Computed values

With HSE06+D3, we obtain for tin hypothiodiphosphate (space group R-3) (no spin) an energy of formation of -0.36 eV/atom.
With r²SCAN+rVV10, we obtain for Ca3C3Cl2 (space group Cmcm) an energy of formation of -1.29 eV/atom.
With r²SCAN+rVV10, we obtain for CuSiPSe (space group R3m) an energy of formation of -0.27 eV/atom.
With r2SCAN, we obtain for the scandium telluride Sc5Te2 (space group Cmcm) an energy of formation of -0.75 eV/atom.
With optB88-vdW, we obtain for vanadium diselenide (space group P63/mmc) an energy of formation of -0.72 eV/atom.
Calculations on NdBi2O4Cl (space group P4/mmm) with r2SCAN yield an energy of formation of -2.17 eV/atom.
Calculations on Na7Sr8CaMn8H48 (space group F222) with r2SCAN yield an energy of formation of -0.37 eV/atom.
Calculations on K7Ca8PbBi8Cl48 (space group P-1) with HSEsol yield an energy of formation of -1.77 eV/atom.
Calculations on LiLuCl4 (space group P2/c) with r2SCAN yield an energy of formation of -2.39 eV/atom.
With revTPSS, we obtain for intermetallic Mn3Pd7 (space group C2/m) an energy of formation of -0.27 eV/atom.
Calculations on Eu2MnSi2O7 (space group P-421m) with r2SCAN yield an energy of formation of -3.00 eV/atom.
Calculations on calcium orthovanadate (space group C2/m) with r2SCAN yield an energy of formation of -3.08 eV/atom. When Ca3V2O8 (R3c) is measured, the formation enthalpy is -3782.5 kJ/mol, or -3.0156 eV/atom (298 K).
With r²SCAN+rVV10, we obtain for the sodium palladium fluoride Na2PdF5 (space group C2/m) an energy of formation of -2.29 eV/atom.
Calculations on the vanadium tungsten oxide VWO4 (space group Pbcn) with r2SCAN yield an energy of formation of -2.40 eV/atom.
Calculations on NbGe32Si31 (space group P-43m) with r2SCAN yield an energy of formation of 0.06 eV/atom.
Calculations on intermetallic Sc2Cu17 (space group P63/mmc) with r2SCAN yield an energy of formation of -0.07 eV/atom.